In5NAs2Sb2 in Cm was studied in TM, where its calculated E_gap equals 0.00 eV.
Within HSE06, a slab cut parallel to the (100) plane of Ba2Cu2O3 (about 13 Å thick (on the ordered crystal's own axes), with Ca for the outermost Ba) is found to have an E_vac − E_CBM of 1.99 eV.
Within r²SCAN+D3(BJ), a sheet of PtSe2 in R-3m (1 layer) is found to have an E_vac − E_CBM of 4.36 eV.
Within r²SCAN+SOC, a substitutional Zr impurity at the Ti site in TiNiAl5 in R3m (1 in 4) is found to have a density of states N(E) averaged over approximately EF ± 0.4 eV of 0.485 states/eV per atom.
CsCl-type VRu was studied in SOGGA, where its density of states N(E) averaged over approximately EF ± 0.2 eV equals 1.641 states/eV per atom and its Fermi velocity averaged over the Fermi surface equals 3.001 10⁵ m/s.
Cs2AgCoI5Cl in Cm was studied in SevenNet-l3i5+D3(BJ) (machine-learned potential), where its aggregate shear-wave velocity VS equals 0.972 km/s and its Debye temperature from elastic wave velocities equals 97.99 K.
Within LDA, a substitutional P impurity at the Te site (site 1 of 2) in Sc4AsTe3 in I4/mmm (1 in 12) (remark: doubtful: it includes the strain energy of another functional's geometry) is found to have a ΔE_sub of -0.69 eV.
A substitutional Cl impurity at the Se site in TaMo3S6Se2 in P-6m2 (1 in 8) was studied in r²SCAN+D3(BJ), where its density of states N(E) averaged over approximately EF ± 0.4 eV equals 0.140 states/eV per atom.
the HfZrN2O(100) surface in I4mm (4.0 Å film) was studied in r²SCAN, where its IP equals 5.13 eV.
Co2PtNi2Al5 in P4/mmm was studied in vdW-DF2 (remark: doubtful: it includes the strain energy of another functional's geometry), where its E_f equals -0.62 eV atom⁻¹.
Within PBEsol, a neutral C-on-N antisite defect in Rb2HgC4N4 in I41/amd (44-atom cell) is found to have a M_tot per cell of 1 Bohr magnetons and a maximum atom-resolved spin moment of 0.188 Bohr magnetons.
chalcopyrite ZnSiSb2 was studied in LDA, where its electron band mass equals 0.03 mₑ.
Within r²SCAN+rVV10, Si4C in Imm2 is found to have a density of states N(E) averaged over approximately EF ± 0.4 eV of 0.057 states/eV per atom.
Within HSEsol, the NbIr3(0001) surface in P63/mmc (8.9 Å film) is found to have a calculated E_gap of 0.00 eV.
A neutral Pd vacancy (11-fold site) in Pd5AgSn3 in P63/mcm (36-atom cell, from the pure elements) was studied in PBEsol, where its formation energy E_f equals 0.78 eV.
Within PBEsol, the (11-20) surface of Ba4SSe3 in R-3m (4.6 Å film) is found to have an E_vac − E_CBM of 1.64 eV.